First-principles data

## BiSb3SeTe5, sheet, +4% uniaxial strain in its plane, at right angles to a shortest lattice vector
LDA results
remark: doubtful
ionization energy: 5.33 eV

## CSi4 (Imm2)
sX-LDA results
calculated bandgap: 0.00 eV
experiment: Si0.8C0.2 (alloy, amorphous): band gap 2.0 eV (film, plasma-deposited from SiH4 and C2H4)

## Ga2Ca3O6 (I4/mmm), uniaxial strain ∥ [100]: +1%
HSE06 results
calculated min. direct gap: 4.073 eV
median optical transition energy E_med: 10.34 eV

## V3SiO (Cmcm)
HISS results
V/N: 11.0 Å3/atom

## C10H8Cl2AgI2N2 (P-1), biaxially strained by -3.6% in the (001) plane
r2SCAN+D3(BJ) results
DOS within ~0.4 eV of E_F: 0.110 states/eV per atom
E_strain: 3.132 meV per atom
⟨σ_∥⟩ (tension positive): -1.132 GPa

## NbRuCu4 (F-43m)
PBEsol+SOC results
DOS within ~0.2 eV of E_F: 0.614 states/eV per atom

## Zn2RbBr5 (C2)
PET-MAD-S 1.6 (machine-learned potential) results
lowest zone-center optical phonon frequency (negative if imaginary): 18.85 cm^-1

## Sc2Co4SnGe (P4/nmm)
r²SCAN results
formation enthalpy: -0.38 eV atom⁻¹

## WNbTa2Se8 (Pmm2)
LDA results
calculated bandgap: 0.00 eV

## Ga2ZnGeO6 (R3)
GGA-PBEsol results
density: 6.319 g/cm³
average distance from each atom to its closest neighbor: 1.917 Å
unit-cell edge length a: 5.015 Å
length of lattice vector c: 13.52 Å
average nearest-neighbor distance at the 6-coordinate Ga site: 2.007 Å

## CuTa (R-3m)
PET-MAD-S 1.6 (machine-learned potential) results
formation enthalpy: 0.36 eV atom⁻¹

## Ni2Fe3 (P-3m1), in the Al3Ni2 lattice
r²SCAN results
average distance from each atom to its closest neighbor: 2.404 Å
mean first-shell distance ⟨R⟩ for the Fe site: 2.606 Å

## WCdZnCaO6 (R3)
GGA-PBEsol results
remark: without LO-TO splitting
top zone-centre optical mode: 801 cm^-1

## SnCu4Sc (F-43m)
HSE06 results
remark: doubtful: it includes the strain energy of another functional's geometry
formation enthalpy: -0.22 eV atom⁻¹

## RuMn3Ti4 (Pmmm), under biaxial strain of -2.4% in the (001) plane, other dimensions fixed
PET-OMat-S (machine-learned potential) results
E_strain: 20.11 meV per atom
⟨σ_∥⟩ (tension positive): -10.44 GPa

## Zn2BeSe2Te (P3m1), biaxially strained by +2.25% in the (10-10) plane
GLLB-SC results
effective mass of electrons: 0.14 m_e